First-principles data

| formula | symmetry | functional | magnetization M [μB per atom] |
|---|---|---|---|
| HfPt$_3$In$_5$ | No. 156 | r2SCAN | 0.00 |